Computed values

## monoclinic Sr2CaIn2As4 (space group C2/m), mobile electrons
HSE06 + spin-orbit coupling results
highest power factor over relaxation time (with a coefficient of at least 100 microvolt per K, 300 K): 4.9 ×10¹⁰ W/(m K² s)

## SmSF (space group P4/nmm), at 600 K
DFT-r2SCAN results
frequency below which heat is carried in 100 nm grains (50%): 77 cm-1
frequency below which heat is carried in 100 nm grains (90%): 230 cm-1

## trigonal YRhTeO6 (space group P-31c), p-type transport
HSE06 + spin-orbit coupling results
remark: The holes are so heavy that they may hop rather than move in bands, which the calculation assumes
highest power factor over relaxation time (300 K): 16 ×10¹⁰ W/(m K² s)
highest power factor over relaxation time (600 K): 16 ×10¹⁰ W/(m K² s)
highest power factor over relaxation time (900 K): 16 ×10¹⁰ W/(m K² s)

## MgSnO3 (space group R3c), at 300 K
DFT-r2SCAN results
cubic forces at classical thermal displacements percent of harmonic: 14
four phonon percent of heat carrying phonons scattering: 3
tunnelling percent of conductivity: 1